Simulation summary

In experiments on Mg0.5Zn0.5O (alloy), the band gap is 4.5 eV (film, metastable solid solution). According to HSE06@PBE, ordered Mg0.5Zn0.5O in P3m1 has a calculated band-gap energy of 3.6 eV.

At the EAM (force field) level, AlMo6Pt in Pm-3 shows a Voigt–Reuss–Hill shear modulus of 103.4 GPa, an isotropic Young's modulus in the Voigt–Reuss–Hill (VRH) scheme of 269.9 GPa, an elastic stiffness constant C11 of 407.0 GPa, an elastic stiffness constant C12 of 143.3 GPa, an elastic stiffness constant C44 of 87.79 GPa and a Poisson's ratio (Voigt–Reuss–Hill average) of 0.305.

According to MACE-MPA-0 (machine-learned potential), BaNaZn2Ge2 in P-6m2 (remark: doubtful: it relaxed to a cell whose proportions differ from the given one's by over 8%) has a B0 of 36 GPa.

According to LAK, cubic perovskite H3LiSr has a B0 of 45 GPa.

According to SevenNet-0 (machine-learned potential), Ga2LaLuO6 in P4/mmm has a B0 of 184 GPa.

At the GLLB-SC level, OSZn2 in Cm (sheared by +3% between the [001] and [100] axes) (remark: doubtful) shows a harmonic mean of the directional hole effective masses of 0.631 m₀.

At the PBE level, SSe2TeZn4 in I-4 (remark: without LO-TO splitting) shows a highest-frequency Γ mode without LO–TO splitting of 269 cm-1.

At the SevenNet-l3i5 (machine-learned potential) level, Sr2RuTaO6 in P4/mmm (+0.75% uniaxial strain along [110]) shows a mean atomic volume of 13 Å³ per atom.

According to PBEsol, Cd3Mg2S4Te in I-4m2 has an electron effective mass m* of 0.15 m₀.

According to PBE, ordered In0.5Ga0.5N in P-4m2 (sheared by +1.8% between the [110] and [001] axes) has an E(ε) − E(0) of 1.396 meV atom⁻¹ and a shear stress σs of 1.779 GPa.

According to PBE, Ru3W in Pm-3m has an electronic DOS in a window of about ±0.2 eV centered on the Fermi energy of 0.871 states/eV per atom, a mean Fermi velocity ⟨vF⟩ of 5.039 10⁵ m/s, a Voigt–Reuss–Hill shear modulus of 169.8 GPa, an isotropic Young's modulus in the Voigt–Reuss–Hill (VRH) scheme of 432.7 GPa, an elastic stiffness constant C11 of 465.0 GPa and an elastic stiffness constant C12 of 245.9 GPa.

At the PBE level, ordered ZnSe0.25Te0.75 in R3m shows a formation energy of -0.5 eV atom⁻¹.